a shorted capacitor of polar (Pca21) Hf0.5Zr0.5O2 (001) between Zr(0001) electrodes, 8 cation planes thick, ordered alloy, hcp Zr strained to fit the film, abrupt single-domain model, polarization counted from cubic fluorite, at the interface that the polarization points toward / r2SCAN+rVV10 (remark: not checked against measurements; the electrode is strained by up to 6.6%; an electrode reconstructed) / areal number density of film Hf to electrode Zr contacts 16.4 per nm² / smallest interatomic separation between film-side Hf and electrode-side Zr 3.09 Å / average Hf(film)–Zr(electrode) bond length 3.43 Å